compound & symmetry & system & method & remark & result \\
\hline
Cd2SnPbPBi3 & P1, #1 & fixed Cd2SnPbPSb3 cell & GGA-PBEsol & doubtful: the cells may differ in a second way, such as a distortion that only some of them made, so their differences needn't come from the stated change & mean nearest-neighbour distance 2.671 Å; average Bi-site bond length (4 nearest neighbors) 2.977 Å \\
Cu3AgPt & R3m, #160 & - & EAM (force field) & - & C44 32.18 GPa; ν (Hill average) 0.379; longitudinal wave velocity of the polycrystalline aggregate 3.968 km s⁻¹; polycrystalline shear wave velocity 1.754 km s⁻¹; θ_D from elastic constants 247.4 K \\
GaNi2Sb & P-6m2, #187 & - & HSE & - & compression modulus 133 GPa \\
Cu2MoBr6 & R-3 & -2.4% biaxial strain in the (0001) plane & rVV10 & - & average DOS within approximately ±0.2 eV of the Fermi level 0.501 states/eV per atom; spin polarisation in the vicinity of the Fermi level 97.45 %; highest spin moment of any atom 1.781 μB; strain energy per atom 6.865 meV atom⁻¹; average of the two in-plane principal stresses (tension taken as positive) -1.908 GPa \\
ZnCoSr2O2Se2 & P3m1, #156 & - & HSE & not the ground state & highest spin moment of any atom 2.465 μB \\
β-zirconium molybdate & - & - & r²SCAN & - & softest optical mode frequency at q = 0 (negative if unstable) 65.65 cm^-1; direction-averaged optical dielectric constant 4.555; static refractive index n(0) averaged over directions 2.134 \\
Ag3PS2Te2 & C2, #5 & - & HISS & - & theoretical band gap 1.9 eV \\
Al3GaSc3Ge2 & P-62m, #189 & - & HSE & - & theoretical band gap 0.0 eV \\